Compound	Symmetry	System	Theory	Remark	Result	expt.
(1 0 0)-oriented SnNi4Zr surface	F-43m	-	r²SCAN	on (100), C next to Ni and Zr, O to Zr	ΔE‡_diss(CO2*, r²SCAN) 0.79 eV; r2SCAN TS energy for CO2 dissociation relative to the gas-phase molecule and clean surface -0.71 eV	-
CdMg2Se3	I-4m2	-	HSE	-	calculated direct gap Eg^dir 2.81 eV	-
double perovskite BiLaSr2O6	-	-	an optimally tuned hybrid (PBE-based)	-	tuned short-range Fock exchange fraction α 22.0 %; ⟨r²⟩ − ⟨r⟩² of the Wannier function used for tuning 1.23 Å²	-
bcc Ba	-	non-spin-polarized	r2SCAN+rVV10	-	volumetric mass density 3.63 g cm⁻³; atomisation energy per atom 2.23 eV atom⁻¹; Fermi-level density of states 1.137 per eV per atom	Ba (Im-3m): cohesive energy = 41.7 kcal/mol (heat of atomization); Ba (bcc, Im-3m): density = 3594 kg/m³
Mn3MoW2B4	Amm2	-	r²SCAN	the magnetic order is undecided	net magnetization 0.00 Bohr magnetons per atom	-
VBe15Si16As32	I-4	-	r2SCANh	-	mean atomic volume 19.1 Å³/atom	-
BaGe2P2	P42mc	-	r²SCAN	-	electronic dielectric permittivity εel (r2SCAN meta-GGA) 10.86	-
MnNbP	Pnma	-	r²SCAN	-	mean atomic volume 13.5 Å³/atom	-
PtTa2Te7	C2/m	-	r2SCAN+D4	-	elongation of the equilibrium crystal habit 1.47; Wulff shape flatness 2.47; surface area fraction of the dominant form on the equilibrium crystal shape 59 %; average surface energy of the equilibrium crystal shape 0.28 J m⁻²; E_f of a 5 nm nanoparticle -0.315 eV atom⁻¹; equilibrium crystal shape (ECS) sphericity Ψ 0.71	-
(3 0 -2)-oriented Zr3Sc2Ge4 surface	P21/c	-	r²SCAN	-	WF 3.70 eV	-
UZr2N3	P-3m1	-	r²SCAN	-	surface energy of the most stable facet and termination 1.58 J m⁻²; work function of the most stable termination of the lowest-energy surface 2.25 eV	-
WTe2	Pmn21	-	r2SCAN+D4	-	volumetric mass density 9.15 g cm⁻³; decomposition energy (negative if stable) -70 meV/atom; Fermi-level density of states 0.13 per eV per atom	density = 9.43 g/cm³ (orthorhombic, 298 K)
TiHf2N3	P-3m1	-	r²SCAN	-	volumetric mass density 11.30 g cm⁻³; atomisation energy per atom 7.18 eV atom⁻¹; Fermi-level density of states 0.338 per eV per atom	-
Na3GeTe3	P21/c	(010) surface	the study of adsorption in HSE06+D4 (starting from r2SCAN+rVV10's structures)	-	ΔE_ads(CO) at the HSE06-D4 level -0.33 eV	-
Ca2MoO4	Pbca	-	r2SCAN+U	-	volumetric mass density 4.31 g cm⁻³; decomposition energy (negative if stable) 22 meV/atom	-
Y2Ba3F12	P4/mbm	-	r²SCAN	-	net magnetization 0.00 Bohr magnetons per atom	-
NaCl-type LaO	-	-	r²SCAN	-	net magnetization 0.00 Bohr magnetons per atom	-
SrZnAsF	P4/nmm	-	the study of doping limits (r2SCAN, against HSE06's band edges)	-	n-type Fermi-level limit below EC 0.26 eV; EF − EV at the p-type doping limit -0.77 eV; lower of the n-type and p-type doping limits -0.77 eV	-
CuPt5	Cmmm	-	r²SCAN	-	volumetric mass density 19.55 g cm⁻³; decomposition energy (negative if stable) 6 meV/atom; atomisation energy per atom 5.48 eV atom⁻¹; Fermi-level density of states 0.89 per eV per atom	-
(1 1 2)-oriented In3Zr surface	I4/mmm	slab: large	RPBE	-	RPBE adsorption energy of NH3 -0.78 eV	-
dolomite-type BaTiB2O6	-	-	derived from a search for surface states (r2SCAN)	may differ on a face or cut of like energy	surface-to-bulk band gap ratio (semilocal DFT) 87 %	-
MgAl2SiN4	Pmn21	-	a fit to the RPA's screening (on r2SCAN's bands)	-	range-separation parameter 1.39 Å⁻¹	-
Ni2Si	I4/mmm	-	r²SCAN	-	volumetric mass density 6.63 g cm⁻³; decomposition energy (negative if stable) 145 meV/atom; atomisation energy per atom 5.04 eV atom⁻¹; Fermi-level density of states 0.39 per eV per atom	Ni2Si (Pnma): density = 7.2 g/cm³ (290 K)
TaGaBa4O8	Cmmm	-	r²SCAN	-	shear modulus 50 GPa; Young modulus 130 GPa	-